Crystal, Symmetry, System, Theory, Remark, Result
MnP-type VS, -, "(110) surface, 8.3 Å thick film", DFT (r2SCAN), -, density of states within about 0.2 eV of the Fermi energy 0.721 states/eV per atom
LiLa2FeO6, R-3, "Sc substituting for Fe, 1 in 4", TPSSh, not the ground state, calculated highest occupied to lowest unoccupied eigenvalue gap 0.000 eV
AlGa₅N₆, "C222, no. 21", "neutral point defect V_Ga (site 2 of 3), 24-atom supercell", hybrid DFT (HSE06), -, calculated largest eigenvalue gap in the neighborhood of the Fermi level 1.123 eV; calculated highest occupied to lowest unoccupied eigenvalue gap 0.000 eV; highest spin magnetic moment among all atomic sites 0.560 Bohr magnetons
PoSbBr, "P3m1, no. 156", "sheet, 2-layer stack", HSE06+D3(BJ), doubtful, calculated bandgap energy 0.44 eV